- β-Si<sub>3</sub>N<sub>4</sub> in P6<sub>3</sub>/m, P incorporated on the Si sublattice paired with interstitial H, charge +1, spin 1/2, about C1 symmetry, nucleus: N with 3 Si at 1.73 to 1.74 Å, 2.41 Å from the atom with the most spin: HSE (remark: this charge is never the stable one) ¹⁴N HFC principal value A<sub>ii</sub> (lowest in magnitude) 2.29 MHz, ¹⁴N HFC principal value A<sub>ii</sub> (second largest in magnitude) 2.31 MHz, A(¹⁴N) principal value (largest in magnitude) 10.7 MHz, core-polarization correction to the ¹⁴N Fermi-contact hyperfine coupling -2.53 MHz